Within LAK on r2SCAN geometries, an In atom (bonded to 5 O at 2.04 to 2.34 Å) in a-InGaZnO4 (low density, 4.75 g/cc) (non-defective cell, melt-quench realization 6) (remark: such values missed their lab check, which had only other elements; a learned potential made the glass; the sign means little, as η is near 1) is found to have a ¹¹⁵In C_Q of -202 MHz.